At the DD-PBE0 on HSE06 geometries level, Y on Hf's site next to Zr on Hf's site in monoclinic HfO2 (P21/c) (charge +1, spin 1, about C1 symmetry, nucleus: Hf with 7 O at 2.08 to 2.15 Å, 2.15 Å from the atom with the most spin) (remark: the isotropic part lacks core polarization) shows a ¹⁷⁷Hf isotropic hyperfine parameter a_iso of -20.3 MHz and an axial part (A∥ − A_iso)/2 of the ¹⁷⁷Hf hyperfine tensor of -0.18 MHz.